{"formula": "α-quartz SiO2(0001) with 9.7 F per nm²", "case": "etch step (*O)2SiF2 + HF(g) + HF(g) → (*O)SiF3 + *OH + HF(g) (HF breaking the Si-O back bond, with a second HF as the proton's relay), 1.44 nm² cell", "xc": "RPBE//r2SCAN+rVV10", "remark": "r2SCAN+rVV10 missed its lab check on barriers", "energy barrier from the adsorbed reactants to the transition state [eV]": 1.36, "ΔE‡ measured from the separated reactants [eV]": 1.25, "Ea,rev (from adsorbed products) [eV]": 0.97}